Calculated properties

Calculations on H₂InI₅ [P1] with RS-DDH yield a theoretical band gap of 4.02 eV.

With r2SCAN, we obtain for TiTaAl₂ [P2/m] a theoretical band gap of 0.00 eV.

Calculations on CsRbLi₂SnSe₄ [P2] with N12-SX yield a theoretical band gap of 2.70 eV.

With GW (G₀W₀@r2SCAN), we obtain for Sc2SSeTe [P21/m] a theoretical band gap of 1.56 eV.

Calculations on Mg₄IrPtIn₂ [P6̄m2] with SCAN+rVV10 yield a theoretical band gap of 0.00 eV.

With HISS, we obtain for Au₂CrO₂ [P3̄m1] ((0001) in-plane biaxial strain of +0.5%) a theoretical band gap of 0.00 eV.

Calculations on HfRhCo₄ [F4̄3m] (using the NbRhCo₄ cell parameters) with HSE06 yield a theoretical band gap of 0.00 eV.

Calculations on PoGa₂S₄ [I4/m] ((001) in-plane biaxial strain of +1.2%) with RS-DDH yield a theoretical band gap of 2.69 eV.

Calculations on Ga₂Al₂Sb₃As [Pmm2] with HISS yield a theoretical band gap of 1.12 eV.

Calculations on InAl₃AsBi₃ [Amm2] (using the InAl₃AsSb₃ cell parameters) with HISS+SOC (remark: doubtful: the gap is so narrow that the bands may be crossed or inverted) yield a theoretical band gap of 0.10 eV.

Calculations on L12 ZrIr₃ [Pm3̄m] (using the ZrPt₃ cell parameters) with PBEsol yield a theoretical band gap of 0.00 eV.

Measurements on Zr (P63/mmc) find a band gap of 0 eV (hexagonal, a metal, no gap). With HSE12, we obtain for alpha-Zr a theoretical band gap of 0.00 eV.

Calculations on Pd5Ge [R32] (on the lattice of Pd5Sn) with PBEsol yield a theoretical band gap of 0.00 eV.

Calculations on HfMn₃P₂ [I4mm] with HSE06 yield a theoretical band gap of 0.00 eV.

When unstrained SnO2 (P42/mnm) is measured, the band gap is 3.6 eV (0 K). With ωB97X, we obtain for rutile SnO₂ ((100) in-plane biaxial strain of -0.75%) a theoretical band gap of 7.92 eV.

Calculations on VW₂MoSi₈ [Pmmm] with r2SCAN yield a theoretical band gap of 0.00 eV.

With rMS-RPBEl, we obtain for Hf₄CoAg [P4/mmm] a theoretical band gap of 0.00 eV.

Calculations on AlB4N5 [Imm2] (-1% biaxial strain in the (001) plane) with r2SCAN+D4 yield a theoretical band gap of 3.80 eV.

Calculations on CaAgZnAl₂ [Imm2] with HSE12s+SOC yield a theoretical band gap of 0.00 eV.

With r2SCAN+D3(BJ)-ATM, we obtain for GeCu₂O₄ [Fddd] ((110) in-plane biaxial strain of +2%) a theoretical band gap of 0.93 eV.

With M06-2X, we obtain for ScAg₃As₂O₈ [C2/m] (at 8 gigapascals) a theoretical band gap of 6.18 eV.

With r2SCAN+D4, we obtain for InGaAl2Sb4 [P-4m2] a theoretical band gap of 0.81 eV.

With GW (G₀W₀@PBE), we obtain for LiBiS₂ [R3̄m] ((0001) plane strained biaxially by +1.5%, remaining dimensions unchanged) a theoretical band gap of 1.94 eV.

Calculations on Zr₂SnS₅Se [P3m1] (at 3 gigapascals) with HSE12s yield a theoretical band gap of 1.06 eV.